First-principles data

β-silicon nitride, Si self-interstitial, lowest-energy structure taken separately for each charge
functional: DFT-r2SCAN
remark: not checked against measurements
ε(+/2+) − E<sub>v</sub>: 1.56 eV
pressure coefficient of the (+2/+1) transition level relative to the valence band maximum: 0 meV/GPa
shift per unit pressure of the (+2/+1) trap depth measured from the conduction band edge, E<sub>C</sub> − E<sub>T</sub>: 14 meV/GPa

monoclinic hafnium oxide, pair made of F in an interstitial position and H in an interstitial position, lowest-energy structure taken separately for each charge
functional: DD-r²SCAN
remark: not checked against measurements
ε(0/+) − E<sub>v</sub>: 1.45 eV
pressure coefficient of the (+1/0) transition level relative to the valence band maximum: 23 meV/GPa
shift per unit pressure of the (+1/0) trap depth measured from the conduction band edge, E<sub>C</sub> − E<sub>T</sub>: -15 meV/GPa

quartz (silica) (space group P3<sub>2</sub>21), N in an interstitial position, lowest-energy structure taken separately for each charge
functional: DD-r²SCAN
remark: not checked against measurements
ε(0/+) − E<sub>v</sub>: 3.78 eV
pressure coefficient of the (+1/0) transition level relative to the valence band maximum: 21 meV/GPa
shift per unit pressure of the (+1/0) trap depth measured from the conduction band edge, E<sub>C</sub> − E<sub>T</sub>: 108 meV/GPa

α-aluminum fluoride, substitutional Ge impurity at the Al site
functional: G₀W₀@r²SCAN + r²SCAN relaxation energies
remark: the host's gap may be too narrow; not converged with the cell's size; not checked against measurements
ε(-/+) − E<sub>v</sub>: 8.48 eV

cuprite cuprous oxide, substitutional W impurity at the Cu site
functional: DFT-HSE06
remark: spin-orbit coupling matters here, and is left out; less sure for a partly filled d or f shell; a charge may not be stable
ε(+/2+) − E<sub>v</sub>: 0.11 eV
E<sub>c</sub> − ε(+/2+): 1.92 eV

Li atom adsorbed on the surface of a freestanding 1T-PtSe<sub>2</sub> monolayer
functional: rev-vdW-DF2
remark: such values missed their lab check
ε(0/+) − E<sub>v</sub>: 0.91 eV
E<sub>c</sub> − ε(0/+): 0.39 eV
CTL (+1/0) w.r.t. vacuum: -4.95 eV
ε(-/0) − E<sub>v</sub>: 1.56 eV
E<sub>c</sub> − ε(-/0): -0.26 eV
CTL (0/-1) w.r.t. vacuum: -4.30 eV

Janus 2H WSSe monolayer (no substrate) with substitutional C_S
functional: dielectric-dependent range-separated hybrid r²SCAN
remark: such values missed their lab check
ε(-/0) − E<sub>v</sub>: 1.65 eV
E<sub>c</sub> − ε(-/0): 1.11 eV
CTL (0/-1) w.r.t. vacuum: -4.46 eV
ε(2-/-) − E<sub>v</sub>: 2.88 eV
E<sub>c</sub> − ε(2-/-): -0.12 eV
CTL (-1/-2) w.r.t. vacuum: -3.23 eV

Fe on S's site in free-standing monolayer 2H-WS2
functional: r²SCAN+rVV10 + spin-orbit coupling
remark: such values missed their lab check
ε(0/+) − E<sub>v</sub>: 0.42 eV
E<sub>c</sub> − ε(0/+): 1.29 eV
CTL (+1/0) w.r.t. vacuum: -5.31 eV
ε(-/0) − E<sub>v</sub>: 1.71 eV
E<sub>c</sub> − ε(-/0): 0.00 eV
CTL (0/-1) w.r.t. vacuum: -4.01 eV

tin atom replacing selenium in a free-standing 2H-MoSe<sub>2</sub> monolayer
functional: rev-vdW-DF2
remark: such values missed their lab check
ε(0/+) − E<sub>v</sub>: 0.08 eV
E<sub>c</sub> − ε(0/+): 1.41 eV
CTL (+1/0) w.r.t. vacuum: -5.45 eV
ε(-/0) − E<sub>v</sub>: 0.99 eV
E<sub>c</sub> − ε(-/0): 0.50 eV
CTL (0/-1) w.r.t. vacuum: -4.54 eV

ordered Hf<sub>0.5</sub>Zr<sub>0.5</sub>O<sub>2</sub> (space group P2<sub>1</sub>), Si in an interstitial position, alloy with an ordered atomic arrangement
functional: r²SCAN with HSE06 band edges
remark: a lower state may be missing; an unsure finite-size correction; the host's gap may be too narrow
ε(2+/4+) − E<sub>v</sub>: 3.85 eV
E<sub>c</sub> − ε(2+/4+): 1.86 eV

a-SiO<sub>2</sub> (low density) containing one interstitial In atom, energetically preferred site of each cell, arithmetic mean over cells
functional: DD-PBE0 on r²SCAN geometries
remark: not checked against measurements; the glass is a bond-switching model
ε(+/2+) − E<sub>v</sub>: 2.47 eV
ε(0/+) − E<sub>v</sub>: 7.92 eV

Si_S defect in a free-standing 1T-HfS<sub>2</sub> monolayer
functional: rev-vdW-DF2
remark: a shallow level, mostly set by the cell's size; depends on the cell's size; one charge is never the lowest in HSE06 (negative U); such values missed their lab check
ε(+/2+) − E<sub>v</sub>: 0.66 eV
E<sub>c</sub> − ε(+/2+): 0.57 eV
CTL (+2/+1) w.r.t. vacuum: -5.86 eV

H on Se's site in free-standing monolayer 1T-ZrSe2
functional: r²SCAN+rVV10
remark: a shallow level, mostly set by the cell's size; depends on the cell's size; such values missed their lab check
ε(0/+) − E<sub>v</sub>: 0.68 eV
E<sub>c</sub> − ε(0/+): 0.16 eV
CTL (+1/0) w.r.t. vacuum: -5.31 eV

tetragonal barium titanate, substitutional Cu impurity at the Ba site
functional: DD-RSH-CAM
remark: the perfect host is probably unstable at 0 K; less sure for a partly filled d or f shell; this method missed its lab check
ε(0/+) − E<sub>v</sub>: 0.76 eV
E<sub>c</sub> − ε(0/+): 3.60 eV
ε(-/0) − E<sub>v</sub>: 3.95 eV
E<sub>c</sub> − ε(-/0): 0.41 eV

CuAu-ordered Ga<sub>0.5</sub>Al<sub>0.5</sub>As, substitutional Ag impurity at the Ga site, alloy with an ordered atomic arrangement
functional: DFT-HSE06
remark: less sure for a partly filled d or f shell
ε(-/0) − E<sub>v</sub>: 0.45 eV
E<sub>c</sub> − ε(-/0): 1.39 eV
ε(2-/-) − E<sub>v</sub>: 0.81 eV
E<sub>c</sub> − ε(2-/-): 1.04 eV

bromine atom replacing selenium in a free-standing 2H-WSe<sub>2</sub> monolayer
functional: DFT-HSE06
remark: such values missed their lab check
ε(0/+) − E<sub>v</sub>: 1.33 eV
E<sub>c</sub> − ε(0/+): 0.75 eV
CTL (+1/0) w.r.t. vacuum: -4.15 eV
ε(-/0) − E<sub>v</sub>: 2.09 eV
E<sub>c</sub> − ε(-/0): -0.02 eV
CTL (0/-1) w.r.t. vacuum: -3.38 eV

4H-SiC (space group P63mc), interstitial Rh, net spin 1 μB at charge 0 and 0 μB at charge -1
functional: DFT-HSE06
ε(-/0) − E<sub>v</sub>: 1.65 eV
E<sub>c</sub> − ε(-/0): 1.49 eV

rutile magnesium fluoride, O in an interstitial position
functional: r²SCAN with HSE06 band edges
remark: a lower state may be missing; the guest may have taken a host atom's site; the host's gap may be too narrow
ε(2-/-) − E<sub>v</sub>: 5.83 eV
E<sub>c</sub> − ε(2-/-): 3.63 eV

wurtzite CdS (space group P63mc), interstitial Cr
functional: DD-RSH-CAM
remark: a lower state may be missing; less sure for a partly filled d or f shell; this method missed its lab check
ε(+/2+) − E<sub>v</sub>: 1.91 eV
E<sub>c</sub> − ε(+/2+): 0.90 eV

germanium-I, substitutional Ba dopant
functional: r²SCAN with HSE06 band edges
remark: an unsure finite-size correction; not converged with the cell's size; spin-orbit coupling matters here, and is left out; a charge may not be stable; this method missed its lab check
ε(-/0) − E<sub>v</sub>: 0.36 eV
E<sub>c</sub> − ε(-/0): 0.40 eV

ZnInGaO4 (space group R3m), B on Ga's site
functional: r²SCAN with HSE06 band edges + a polaron self-interaction correction
remark: the host's gap may be too narrow; the carriers probably lie mostly on the host's atoms
ε(0/+) − E<sub>v</sub>: 1.24 eV
E<sub>c</sub> − ε(0/+): 1.79 eV

an adatom of O on free-standing monolayer 1T-ZrS2
functional: dielectric-dependent range-separated hybrid r²SCAN
remark: the same atoms are lower as another defect; such values missed their lab check
ε(0/+) − E<sub>v</sub>: 0.60 eV
E<sub>c</sub> − ε(0/+): 2.26 eV
CTL (+1/0) w.r.t. vacuum: -6.91 eV

theta-alumina, pair made of a substitutional F impurity at the O site and a substitutional N impurity at the O site, lowest-energy structure taken separately for each charge
functional: DFT-r2SCAN
remark: its two charges lie on unlike sites or axes; not checked against measurements
ε(0/+) − E<sub>v</sub>: 1.10 eV
pressure coefficient of the (+1/0) transition level relative to the valence band maximum: 1 meV/GPa
shift per unit pressure of the (+1/0) trap depth measured from the conduction band edge, E<sub>C</sub> − E<sub>T</sub>: 43 meV/GPa

interstitial Ru in amorphous Si<sub>4</sub>O<sub>5</sub>N<sub>2</sub>, energetically preferred site of each cell, arithmetic mean over cells
functional: DFT-r2SCAN
remark: not checked against measurements; a learned potential made the glass; inside a band
ε(2+/3+) − E<sub>v</sub>: -0.68 eV

interstitial Al in H-free amorphous SiOC at 9% C, energetically preferred site of each cell, arithmetic mean over cells
functional: DFT-r2SCAN
remark: not checked against measurements; the glass is a bond-switching model
ε(+/3+) − E<sub>v</sub>: 1.36 eV
ε(0/+) − E<sub>v</sub>: 2.81 eV

alpha-calcium fluoride, substitutional P impurity at the Ca site
functional: r²SCAN with HSE06 band edges
remark: an unsure finite-size correction; the host's gap may be too narrow
ε(+/3+) − E<sub>v</sub>: 3.93 eV
E<sub>c</sub> − ε(+/3+): 5.51 eV

wurtzite gallium nitride, pair made of a Ga-site vacancy and H in an interstitial position, spin magnetic moments of 2 and 1 μB in charge states 0 and -1, respectively
functional: DD-r²SCAN
remark: the spin is unsure
ε(-/0) − E<sub>v</sub>: 1.60 eV
E<sub>c</sub> − ε(-/0): 2.09 eV

trigonal yttrium oxyfluoride, Si in an interstitial position
functional: DFT-HSE06
remark: a lower state may be missing; the guest may have taken a host atom's site; the host's gap may be too narrow; this method missed its lab check
ε(2+/4+) − E<sub>v</sub>: 3.64 eV
E<sub>c</sub> − ε(2+/4+): 2.98 eV

rutile SnO2 (space group P42/mnm), interstitial Ag
functional: DD-RSH-CAM + a hydrogenic model with r²SCAN's band mass
remark: a lower state may be missing; less sure for a partly filled d or f shell; the host's gap may be too wide; this method missed its lab check
ε(0/+) − E<sub>v</sub>: 4.12 eV
E<sub>c</sub> − ε(0/+): 0.03 eV

Cl adatom on freestanding monolayer buckled arsenene
functional: r²SCAN+rVV10 + spin-orbit coupling
remark: such values missed their lab check
ε(0/+) − E<sub>v</sub>: 0.33 eV
E<sub>c</sub> − ε(0/+): 1.47 eV
CTL (+1/0) w.r.t. vacuum: -5.22 eV
ε(-/0) − E<sub>v</sub>: 0.87 eV
E<sub>c</sub> − ε(-/0): 0.92 eV
CTL (0/-1) w.r.t. vacuum: -4.67 eV

h-boron nitride, Mo in an interstitial position
functional: r²SCAN+rVV10 with HSE06 band edges
remark: a lower state may be missing; less sure for a partly filled d or f shell; a charge may not be stable; the host's gap may be too narrow
ε(2-/0) − E<sub>v</sub>: 5.38 eV
E<sub>c</sub> − ε(2-/0): 0.13 eV

zinc-blende gallium arsenide, substitutional Ba impurity at the Ga site
functional: r²SCAN with HSE06 band edges
remark: spin-orbit coupling matters here, and is left out; this method missed its lab check
ε(-/0) − E<sub>v</sub>: 0.64 eV
E<sub>c</sub> − ε(-/0): 0.71 eV